{"compound": "monoclinic VRhCa₂O₆", "space_group": "P2₁/c", "method": "r²SCAN shifted to the HSE06 gap", "refractive index at long wavelengths": 2.95, "electronic permittivity": 8.71, "refractive index at 589 nm": 3.83, "birefringence at long wavelengths": 0.064, "birefringence at 589 nm": 0.234, "onset of direct absorption at 1 per μm [eV]": 1.89}